r2SCAN meta-GGA gives TaNb2As [I-4] a modulus of elasticity in shear of 77.1 GPa, an E-modulus of 205 GPa, a Poisson's ratio of 0.33, a volumetric mass density of 10.6 g cm⁻³, a hydrostatic bulk modulus of 203 GPa and a universal anisotropy index (5G_V/G_R + K_V/K_R − 6) of 0.32.
r2SCAN meta-GGA gives Sb-121 Mossbauer data on Hf₄C₂BiSb [P6̄m2] a Sb IS vs. InSb of 0.68 mm/s, a Sb quadrupole interaction eQV_zz of 6.31 mm/s, an electric field gradient V_zz at Sb of -14.4 ×10²¹ V/m² and a (V_xx − V_yy)/V_zz at the Sb site of 0.00.